First-principles data

Formula	Case	Functional	Remark	Result
4H-SiC(000-1) with bilayer-height steps and H termination away from the reaction site	reaction C3H8(g) → CH(CH3)2* + H* (dissociative adsorption; CH(CH3)2 goes to the Si atom and H to the C atom) at an atom of a step's edge and a top atom bonded to it (bare Si and bare C), 2.62 nm² supercell	transition-state theory on rev-vdW-DF2//r2SCAN+rVV10	r2SCAN+rVV10 missed its lab check on barriers	log10 of the rate constant in s⁻¹ from the adsorbed state at 1100 °C 7.9
α-cristobalite SiO2(101) with 4.9 single silanols per nm²	reaction O-SiMe2(NMe2)* + H2O + H2O → O-SiMe2(OH)* + HNMe2 + H2O (co-reactant's ligand exchange; following O-H* + SiMe2(NMe2)2 → O-SiMe2(NMe2)* + HNMe2; the grafted Si is bonded to one O of the surface), 1.63 nm² cell	transition-state theory on ωB97M-V//r2SCAN+rVV10 with a CCSD(T) cluster correction	r2SCAN+rVV10 missed its lab check on barriers	log10 of the rate constant in s⁻¹ from the adsorbed state at 100 °C 1.9; log10 of the rate constant in s⁻¹ from the adsorbed state at 200 °C 4.2; log10 of the rate constant in s⁻¹ from the adsorbed state at 300 °C 5.6; log10 of the rate constant in s⁻¹ from the adsorbed state at 400 °C 6.7
hydroxylated α-Al2O3(0001), with 15.3 bridging OH per nm²	reaction O-H* + O-Hf(OH)3* → (O)2Hf(OH)2* + H2O (condensation; following O-H* + HfCl4 → O-HfCl3* + HCl and then O-HfCl3* + H2O → O-HfCl2(OH)* + HCl and then O-HfCl2(OH)* + H2O → O-HfCl(OH)2* + HCl and then O-HfCl(OH)2* + H2O → O-Hf(OH)3* + HCl; the grafted Hf is bonded to one O and two OH of the surface), 1.37 nm² cell	transition-state theory on HSE06-D3(BJ)//r2SCAN+rVV10	not checked against measurements; the products lie above the transition state	log10 of k in 1/s for the activated step at a temperature of 100 °C 5.4; log10 of k in 1/s for the activated step at a temperature of 200 °C 7.0; log10 of k in 1/s for the activated step at a temperature of 300 °C 8.1; log10 of k in 1/s for the activated step at a temperature of 400 °C 8.8
Si(100)-(2×1), with one Cl on each dimer atom	etch step (*Si)SiCl3 + *Si-Cl → *Si-*Si + SiCl4(g) (SiCl4 leaving, with a neighbour's Cl; once the site has reacted with 2 Cl2), 1.18 nm² cell	transition-state theory on r2SCAN+rVV10	this method missed its lab check on barriers; includes the strain of a crowded layer	log10 of the rate constant of the barrier-crossing step at 25 °C, with k in s⁻¹ 6.7; log10 of the rate constant of the barrier-crossing step at 250 °C, with k in s⁻¹ 9.7; log10 of the rate constant of the barrier-crossing step at 600 °C, with k in s⁻¹ 11.3
otherwise hydrogen-terminated Ge(001) 2x1 surface whose outermost substrate layer is Si	reaction Cl* + H* → HCl(g) (recombinative desorption; both atoms leave one Si atom) with both atoms from the first of two neighbouring top atoms that aren't dimerised (SiH-Cl and SiH-H), 2.56 nm² supercell	transition-state theory on RPBE//r2SCAN+rVV10	r2SCAN+rVV10 missed its lab check on barriers	log10 of k in 1/s for the activated step at a temperature of 300 °C -6.4; log10 of k in 1/s for the activated step at a temperature of 400 °C -3.4; log10 of k in 1/s for the activated step at a temperature of 500 °C -1.1
β-Si3N4(0001) with 6.0 NH2 and 6.0 NH per nm²	reaction N-Ta(NMe2)4* + NH3 → N-Ta(NH2)(NMe2)3* + HNMe2 (co-reactant's ligand exchange; following N-H* + Ta(NMe2)5 → N-Ta(NMe2)4* + HNMe2; the grafted Ta is bonded to one NH of the surface), 1.50 nm² cell	transition-state theory on ωB97M-V//r2SCAN+rVV10	r2SCAN+rVV10 missed its lab check on barriers	log10 of the rate constant in s⁻¹ from the adsorbed state at 300 °C 3.9; log10 of the rate constant in s⁻¹ from the adsorbed state at 400 °C 4.9
Pt(111) whose terrace holds 0.9 F atoms per nm²	etch step *Pt + *F → PtF(g) (the Pt is an adatom, and takes F from the terrace), 1.07 nm² supercell	transition-state theory on rev-vdW-DF2//r2SCAN+rVV10	not checked against measurements; another form of the site takes a further ligand with no barrier; its electronic state is in doubt; the products lie above the transition state; the saddle may be that of another motion	log10 of the rate constant of the barrier-crossing step at 25 °C, with k in s⁻¹ 8.3; log10 of the rate constant of the barrier-crossing step at 250 °C, with k in s⁻¹ 10.1; log10 of the rate constant of the barrier-crossing step at 600 °C, with k in s⁻¹ 11.0
Nb(110) whose terrace holds 0.8 Cl atoms per nm²	etch step *NbCl2 + *Cl → NbCl3(g) (the Nb is an adatom, and takes Cl from the terrace), 1.23 nm² supercell	transition-state theory on r2SCAN+rVV10	not checked against measurements; a higher saddle may lie on the way; the products lie above the transition state; the saddle may be that of another motion	log10 of the rate constant of the barrier-crossing step at 25 °C, with k in s⁻¹ 1.4; log10 of the rate constant of the barrier-crossing step at 250 °C, with k in s⁻¹ 6.1; log10 of the rate constant of the barrier-crossing step at 600 °C, with k in s⁻¹ 8.6
clean (111) surface of Rh	reaction Me* + H* → CH4 (ligand's removal by adsorbed hydrogen; following CH4 → Me* + H*), 0.99 nm² supercell	transition-state theory on RPBE//r2SCAN+rVV10	not checked against measurements; its electronic state is in doubt; r2SCAN+rVV10's magnetism here may be an artefact; the reference surface isn't in its lowest form	log10 of k in 1/s for the activated step at a temperature of 100 °C 8.7; log10 of k in 1/s for the activated step at a temperature of 200 °C 10.0; log10 of k in 1/s for the activated step at a temperature of 300 °C 10.8; log10 of k in 1/s for the activated step at a temperature of 400 °C 11.4
otherwise clean Ge(001)-2×1 at ε∥ = −3.0%	reaction BH2* → BH* + H* (decomposition of an adsorbed fragment; the group's H moves to a surface Ge atom that is two bonds from its site, and its B atom bonds to a surface Ge atom that is bonded to its site) at the two atoms of one dimer (Ge-BH2 and Ge-H), 2.41 nm² supercell	transition-state theory on HSE06-D3(BJ)//r2SCAN+rVV10	r2SCAN+rVV10 missed its lab check on barriers; the surface rearranged as it relaxed	log10 of k in 1/s for the activated step at a temperature of 300 °C -1.7; log10 of k in 1/s for the activated step at a temperature of 400 °C 0.5; log10 of k in 1/s for the activated step at a temperature of 500 °C 2.2
bare monoclinic WO<sub>3</sub>(001)	reaction MoO2Cl2 → MoO2Cl* + Cl* (dissociative adsorption), 1.08 nm² supercell	transition-state theory on r2SCAN+rVV10	this method missed its lab check on barriers	log10 of the rate constant in s⁻¹ from the adsorbed state at 100 °C 6.1; log10 of the rate constant in s⁻¹ from the adsorbed state at 200 °C 7.2; log10 of the rate constant in s⁻¹ from the adsorbed state at 300 °C 8.0; log10 of the rate constant in s⁻¹ from the adsorbed state at 400 °C 8.5
bare amorphous HfO<sub>2</sub> surface	etch step *OH + *OH → *O + H2O(g) (H2O forming from OH and a neighbouring OH; once the site has reacted with 2 HCl), 1.19 nm² supercell	transition-state theory on HSE06-D3(BJ)//r2SCAN+rVV10	not checked against measurements; one patch of a glass that a learned potential made; the initial surface may have a lower form; the products lie above the transition state	log10 of the rate constant of the barrier-crossing step at 25 °C, with k in s⁻¹ -7.0; log10 of the rate constant of the barrier-crossing step at 250 °C, with k in s⁻¹ 1.6; log10 of the rate constant of the barrier-crossing step at 600 °C, with k in s⁻¹ 6.2